First-principles data

According to r2SCAN-D4//ωB97X-D3(BJ), gaseous RuO2H (name: hydridodioxoruthenium) (remark: not checked against measurements) has an IE_v of 10.44 eV, an adiabatic IE with rearrangement upon ionization of 9.11 eV, a vertical first electron affinity of 2.34 eV, an EA_adiab of 2.66 eV and a negative-ion vertical detachment energy of 2.65 eV. At the PBE0-D3(BJ)//ωB97X-D3(BJ) level, gaseous B(vinyl) (name: vinylboron) (remark: not checked against measurements) shows an IE_v of 8.39 eV, an IE_ad of 8.27 eV, a vertical first electron affinity of 0.45 eV, an EA_adiab of 0.82 eV and a negative-ion vertical detachment energy of 0.98 eV. At the ωB97M-V//ωB97X-D3(BJ) level, gaseous Fe(allyl)2 (name: bis(allyl)iron) (remark: not checked against measurements) shows an IE_v of 7.07 eV and an adiabatic IE with rearrangement upon ionization of 6.28 eV. At the r2SCAN-D4//ωB97X-D3(BJ) level, gaseous FeI2(CO)2 (name: dicarbonyldiiodoiron) (remark: not checked against measurements; a ground state's spin is unsure) shows an IE_v of 8.36 eV, an adiabatic IE with rearrangement upon ionization of 8.62 eV and an EA_adiab of 3.24 eV. According to ωB97M-V//ωB97X-D3(BJ), gaseous RuO2(OH) (name: hydroxodioxoruthenium) (remark: not checked against measurements; the double hybrid and the other functionals disagree) has an IE_v of 10.50 eV. At the B2GP-PLYP-D3(BJ)//ωB97X-D3(BJ) level, gaseous NMe2Pr (name: N,N-dimethylpropylamine) shows an IE_v of 8.26 eV and an IE_ad of 7.51 eV. At the PBE0-D3(BJ)//ωB97X-D3(BJ) level, gaseous Mg(O2CH)2 (name: bis(formato)magnesium) (remark: not checked against measurements) shows an IE_v of 11.14 eV and an adiabatic IE with rearrangement upon ionization of 10.36 eV. According to PBE0-D3(BJ)//ωB97X-D3(BJ), gaseous IrBr (name: iridium monobromide) (remark: not checked against measurements) has an IE_v of 8.79 eV and an IE_ad of 8.80 eV. At the PBE0-D3(BJ)//ωB97X-D3(BJ) level, gaseous OsH (name: osmium monohydride) (remark: not checked against measurements) shows an IE_v of 8.11 eV, an IE_ad of 8.11 eV and a vertical first electron affinity of 0.90 eV. At the PBE0-D3(BJ)//ωB97X-D3(BJ) level, gaseous Sn(OtBu) (name: (tert-butoxo)tin) (remark: not checked against measurements) shows an IE_v of 6.48 eV, an IE_ad of 6.25 eV, a vertical first electron affinity of 0.81 eV, an EA_adiab of 0.97 eV and a negative-ion vertical detachment energy of 1.04 eV. At the PBE0-D3(BJ)//ωB97X-D3(BJ) level, gaseous InMe(NCO) (name: (isocyanato)(methyl)indium) (remark: not checked against measurements) shows an IE_v of 7.93 eV, an IE_ad of 6.96 eV, a vertical first electron affinity of 1.69 eV, an EA_adiab of 2.12 eV and a negative-ion vertical detachment energy of 2.40 eV. At the PBE0-D3(BJ)//ωB97X-D3(BJ) level, gaseous C2HF (name: fluoroacetylene) shows an IE_v of 11.21 eV and an IE_ad of 10.94 eV. At the CCSD(T)//ωB97X-D3(BJ) level, gaseous GeH(SiH3) (name: hydrido(silyl)germanium) shows an IE_v of 8.85 eV. According to B2GP-PLYP-D3(BJ)//ωB97X-D3(BJ), gaseous AlCl3(NMe3) (name: trichloro(trimethylamine)aluminium) (remark: not checked against measurements) has an IE_v of 10.61 eV, an adiabatic IP (cation fragments into a weakly bound complex) of 9.34 eV, an adiabatic electron affinity EA_ad (anion fragments into a weakly bound complex) of 0.25 eV and an anion VDE (anion is a weakly bound complex of fragments) of 4.00 eV. According to PBE0-D3(BJ)//ωB97X-D3(BJ), gaseous BBrI (name: bromoiodoboron) (remark: not checked against measurements) has an IE_v of 8.18 eV, a vertical first electron affinity of 0.82 eV, an EA_adiab of 1.60 eV and a negative-ion vertical detachment energy of 2.47 eV. According to B2GP-PLYP-D3(BJ)//ωB97X-D3(BJ), gaseous SbOCl2 (name: dichlorooxoantimony) (remark: not checked against measurements) has an IE_v of 10.64 eV, an adiabatic IE with rearrangement upon ionization of 9.28 eV, a vertical first electron affinity of 3.74 eV, an EA_adiab of 4.21 eV and a negative-ion vertical detachment energy of 4.61 eV.